| formula | symmetry | case | theory | remark | surface energy [J/m²] |
|---|---|---|---|---|---|
| Cu3Au-type Ni3In(311) | - | 6.7-Å-thick slab | r²SCAN | doubtful | 1.81 |
| NbNiAl2 intermetallic | No. 123 | (110) facet, 6.0-Å-thick slab | PBEsol | - | 2.03 |
| lanthanum yttrium phosphide LaY4P5 | No. 71 | (100) facet, 8.0-Å-thick slab | LDA | doubtful: it includes the strain energy of another functional's geometry | 1.55 |
| strontium zirconium oxide SrZrO3 | No. 15 | (010) facet, 10.0-Å-thick slab | optB86b-vdW | doubtful: it includes the strain energy of another functional's geometry | 1.32 |
| BaPbHgO2Br2 | Cm | (010) surface, 4.1 Å film | HSE06 | - | 0.22 |
| Nb4WSi3 | I4/mcm | (100) surface, 9.9 Å film | r²SCAN | - | 2.65 |
| MgCd2SSe2 | Cmc21 | (100) surface, 18.9 Å film | HSE06 | - | 0.31 |
| Ta3Nb2W5 | P2/m | (110) surface, 4.7 Å film | r²SCAN | - | 3.30 |
| Sc3Pt2Al intermetallic | No. 71 | (100) facet, 7.1-Å-thick slab | r²SCAN | - | 1.47 |
| Sr2InSn intermetallic | No. 225 | (110) facet, 5.6-Å-thick slab | r²SCAN | - | 0.54 |
| Ti2TaAl9 intermetallic | No. 12 | (100) facet, 13.7-Å-thick slab | PBEsol | - | 1.73 |
| Hf3Rh2NiGa3 | P-62m | (10-10) surface, 6.1 Å film | r2SCAN+rVV10 | - | 2.49 |
| Ti4Pt5Zn intermetallic | No. 123 | (101) facet, 11.1-Å-thick slab | HSE06 | doubtful: it includes the strain energy of another functional's geometry | 2.12 |
| TaMo3 intermetallic | No. 12 | (100) facet, 4.7-Å-thick slab | PET-MAD-S 1.6 (machine-learned potential) | - | 3.45 |
| In2Ga3AsSb4 | Imm2 | (100) surface, 4.4 Å film | PBEsol | - | 0.42 |
| SrLaIr2Ga2 intermetallic | No. 164 | (11-20) facet, 6.4-Å-thick slab | r2SCAN+rVV10+SOC | doubtful: it includes the strain energy of another functional's geometry | 1.41 |
| Ta5W3 | P4/mmm | (110) surface, 9.1 Å film | SevenNet-l3i5 (machine-learned potential) | - | 2.40 |
| TiTa5 intermetallic | No. 11 | (001) facet, 16.0-Å-thick slab | HISS | doubtful: it includes the strain energy of another functional's geometry | 3.08 |
| PtIn5 intermetallic | No. 140 | (100) facet, 7.0-Å-thick slab | PBEsol | - | 0.64 |
| VMoMnFeAl | R3m | (11-20) surface, 6.1 Å film | HISS | doubtful: it includes the strain energy of another functional's geometry | 3.15 |
| barium yttrium oxide Ba2Y2O5 | No. 12 | (010) facet, 4.3-Å-thick slab | r²SCAN | - | 0.57 |
| strontium zinc fluoride SrZn2F6 | No. 12 | (010) facet, 6.0-Å-thick slab | HISS | doubtful: it includes the strain energy of another functional's geometry | 0.48 |
| CeSn | P63/mmc | (10-10) surface, 15.1 Å film | PBEsol | - | 0.60 |
| RhIn4 intermetallic | No. 123 | (001) facet, 12.0-Å-thick slab | WC | doubtful: it includes the strain energy of another functional's geometry | 0.64 |